| Formula | Case | Functional | Remark | ¹¹⁵In NMR quadrupolar coupling parameter C_Q [MHz] |
|---|---|---|---|---|
| In-Ga-O in the amorphous phase (In:Ga at. ratio 3:1) | In atom (bonded to 6 O at 2.07 to 2.39 Å), defect-free, quenched sample 8 | r2SCAN with semicore states | such values missed their lab check, which had only other elements; a learned potential made the glass | 308 |